Calculated properties

1. Mo2STe3 (Imm2), +1% biaxial strain in the (010) plane: r²SCAN+rVV10 longest distance from Te to its first shell of neighbours 2.745 Å, strain normal to the (010) plane -0.539 %
2. Cd2Sn2S3Te (Pmmm), at 4 GPa: DFT (PBE) longest distance from Te to its first shell of neighbours 2.956 Å, change in volume -6.133 %
3. Cd4ZnHgTe6 (Pm), +1.5% uniaxial strain along [010]: r2SCAN meta-GGA longest distance from Te to its first shell of neighbours 2.867 Å, mean transverse strain -0.489 %
4. Pb2Ge2Se3Te3 (Cm), -3% biaxial strain in the (001) plane: rVV10 longest distance from Te to its first shell of neighbours 3.747 Å, strain normal to the (001) plane 4.718 %
5. Mo2SSe2Te (P21/m), -1.2% biaxial strain in the (001) plane: r²SCAN+D3(BJ) longest distance from Te to its first shell of neighbours 2.711 Å, strain normal to the (001) plane 0.840 %
6. InCuOTe (Pmm2), at 2 GPa: DFT (PBEsol) longest distance from Te to its first shell of neighbours 2.778 Å, change in volume -2.720 %
7. orthorhombic iron ditelluride, -2% uniaxial strain along [010]: DFT (PBE) longest distance from Te to its first shell of neighbours 2.566 Å, mean transverse strain 0.325 %
8. Sn2STe (Cm), -3% uniaxial strain along [100]: DFT (PBEsol) longest distance from Te to its first shell of neighbours 3.114 Å, mean transverse strain 1.033 %
9. Ge2SeTe (Cm), -0.75% uniaxial strain along [010]: r2SCAN meta-GGA longest distance from Te to its first shell of neighbours 3.407 Å, mean transverse strain 0.338 %
10. Sb4STe5 (Pm), +3% uniaxial strain along [001]: PBE+D3(BJ) longest distance from Te to its first shell of neighbours 3.204 Å
11. InGaSeTe (Ima2): DFT (PBE) longest distance from Te to its first shell of neighbours 2.680 Å
12. rhodium ditelluride (RhTe2) (Pnnm): DFT (PBEsol) longest distance from Te to its first shell of neighbours 2.963 Å